Computed values

bare Ge(100) in the p(2×2) buckled-dimer reconstruction, C atom (in C6H14N; bonded to 3 H and C; one of 4 alike) of the adsorbed product of the step SiH3(NiPr2) → SiH3* + NiPr2*, θ = 0.78 nm⁻² by HSE06 ΔSCF on r2SCAN+rVV10 geometries (remark: not checked against measurements; the product may have lower forms) => C 1s core-electron binding energy shift (ΔCEBE) relative to C bound to 3 H and C in an isolated SiH3(NiPr2) molecule -1.11 eV
Mo(110), with half a layer of O in threefold hollows (2×1), C atom (in C3H9Si; bonded to 3 H and Si; one of 3 alike) of the adsorbed product of the step SiMe3(NMe2) → SiMe3* + NMe2*, coverage 0.89 per nm² by RPBE ΔSCF on r2SCAN+rVV10 geometries (remark: not checked against measurements; the product may have lower forms; the hole is probably overscreened in this small cell) => core-level C 1s binding-energy shift (relative to C bonded to 3 H and Si in gaseous SiMe3(NMe2), after adding the adsorbate-free surface's work function) -0.30 eV